First-principles data

transition-state theory on ωB97M-V//r²SCAN+rVV10 (no better than guessing on published processes) predicts that the initial uptake of dichlorobis(cyclopentadienyl)hafnium with no inhibitor on amorphous WO$_{3}$ surface (4.1 OH nm⁻²) representing the native oxide on W compared with the amorphous SiO$_{2}$ surface (4.1 OH nm⁻²) (p$_{precursor}$ = 10 Pa) (remark: r2SCAN+rVV10 missed its lab check on sticking probabilities; first steps on ideal surfaces, not a film's selectivity; one patch of a glass that a learned potential made; the reference surface relaxed to a lower form; the slab has a lower form; this approach missed its lab check on selectivity; uptake on SiO2 may be too low; uptake on oxidised W may be too low) has a log10 of the uptake rate ratio, surface-oxidized W versus SiO$_{2}$, 250 °C of -0.2 and a log10 of the uptake rate ratio, surface-oxidized W versus SiO$_{2}$, 350 °C of 0.0.